crystal  symmetry  theory  result
NaAlS2  I-42d  PBEsol  lowest zone-centre optic mode frequency (negative when imaginary) 95.26 1/cm; orientationally averaged electronic relative permittivity εr,∞ 4.158; n∞ (orientational average) 2.039; Δn (ne − no) 0.000
NaLiBe2Bi2  P-3m1  PBEsol  elastic modulus C13 11.91 GPa; elastic modulus C33 41.61 GPa; elastic modulus C44 5.17 GPa